monoclinic C9H14BrNO in Cc, monoclinic was studied in r2SCAN+rVV10, where its modulus of the nitrogen nuclear quadrupole coupling e²Qq/h equals 1.84 MHz, its N NQR frequency ν_NQR (highest line) equals 1.59 MHz, its Br-site V_zz equals 71.6 ×10²¹ V/m², its Br quadrupolar asymmetry parameter η_Q equals 0.04, its modulus of the bromine nuclear quadrupole coupling e²Qq/h equals 535 MHz and its Br NQR frequency ν_NQR (highest line) equals 267 MHz.